Computed values

Task: estimate the DFT (PBEsol) result for a neutral Sb vacancy (site 2 of 4) in GaAl7As4Sb4 in R3m (48-atom cell).
Answer: mean outward shift of the defect site's first shell of neighbours -0.696 Å and largest shift of a host atom 1.409 Å

Q: What does r²SCAN+rVV10 give for the (100) surface plane of cherepanovite (RhAs) (thickness t = 14.1 Å)?
A: The work function is 5.08 eV.